First-principles data

- pyrochlore erbium stannate: r2SCAN meta-GGA 5d-projected electron count per Er site in the occupied bands 1.1, occupied Er 5d band center relative to the valence band maximum -2.57 eV, 5s-projected electron count per Sn site in the occupied bands 0.6, occupied Sn 5s band center relative to the valence band maximum -6.22 eV, 5p-projected electron count per Sn site in the occupied bands 0.9, occupied Sn 5p band center relative to the valence band maximum -3.70 eV
- La₃Mg (C2/m, No. 12): r2SCAN meta-GGA principal EFG component V_zz at the Mg site -0.64 ×10²¹ V/m², (V_xx − V_yy)/V_zz at the Mg site 0.95, Mg NQCC (absolute value) 3.08 MHz, highest nuclear quadrupole resonance frequency of magnesium 0.822 MHz
- Mg5Ag6Ge (Immm): r2SCAN meta-GGA reflectance at a wavelength of 450 nm 72 %, reflectance at a wavelength of 550 nm 70 %, reflectance at a wavelength of 633 nm 74 %, reflectance at a wavelength of 650 nm 74 %
- Ba₈Pd₂In₃ (C2/m, No. 12): r2SCAN meta-GGA mean atomic volume 41 Å3/atom
- TlMnSnBr₆ (P312, No. 149): HSE06 hybrid DFT largest sphere-integrated Mn moment magnitude 4.55 Bohr magnetons, largest sphere-integrated Sn moment magnitude 0.24 Bohr magnetons
- Ce₂TaReN₆ (P2₁/c, No. 14): HSE06 hybrid DFT computed band gap 0.0 eV
- NbRhPdAu (I4̄m2, No. 119): r2SCAN meta-GGA absorption cross section per unit volume of a small sphere in water from 400 to 700 nm 8.0 μm²/μm³, absorption cross section per unit volume of a small sphere in water from 700 to 1350 nm 3.0 μm²/μm³
- C₅H₈ClN₅O₆ (P1̄, No. 2): r2SCAN+rVV10 average volume of carbon atoms by Bader partitioning 6.2 Å³, average volume of hydrogen atoms by Bader partitioning 2.8 Å³, average volume of oxygen atoms by Bader partitioning 15.9 Å³, average volume of nitrogen atoms by Bader partitioning 14.1 Å³, average volume of chlorine atoms by Bader partitioning 5.3 Å³
- BaRhCuSb₂ (P4/nmm, No. 129): r2SCAN meta-GGA 5p-projected electron count per Ba site in the occupied bands 6.0, mean energy of the filled barium 5p states measured from the Fermi level -13.62 eV, 4d-projected electron count per Rh site in the occupied bands 8.6, mean energy of the filled rhodium 4d states measured from the Fermi level -2.34 eV, 3d-projected electron count per Cu site in the occupied bands 9.8, mean energy of the filled copper 3d states measured from the Fermi level -3.27 eV
- spinel MgGa2O4 (Fd-3m): HSE06 hybrid DFT computed band gap 5.1 eV
- Rb3AsS3 (P213): r2SCAN+rVV10 occupied S 3p band center relative to the valence band maximum -1.40 eV
- Zn₃Ni₄Sb₂O₁₂ (C2/c, No. 15), 121Sb Mössbauer effect: r2SCAN meta-GGA isomer shift (IS) at the Sb site relative to InSb 7.01 mm/s, Sb quadrupole interaction eQV_zz 2.90 mm/s, principal EFG component V_zz at the Sb site -6.61 ×10²¹ V/m², (V_xx − V_yy)/V_zz at the Sb site 0.24
- Sn₅S₂Br₆ (C2/m, No. 12): r2SCAN+rVV10 density-of-states mass m_d* for holes 3.1 m_e, effective valence band density of states (300 K) 1.4e+20 cm⁻³, splitting of the top two valence bands 0.09 eV
- NaLiReBr₆ (P3̄1c, No. 163): HSE06 hybrid DFT computed smallest direct band-gap energy E_g,dir 2.74 eV
- CsPuGeS₄ (P1̄, No. 2): r2SCAN+rVV10 shifted to the HSE06 gap direct absorption onset at α = 1 μm⁻¹ 2.91 eV, computed absorption onset relative to the band gap 0.01 eV, direct absorption onset at α = 10 μm⁻¹ 4.55 eV, direct absorption coefficient at 589 nm 0.00 per μm, ideal solar conversion efficiency of a 0.5 micron thick PV cell without phonon-assisted absorption 5.4 %
- Ta₄Nb₂C₃As₃ (C2/c, No. 15): r2SCAN meta-GGA ΔE_f -0.7 eV/atom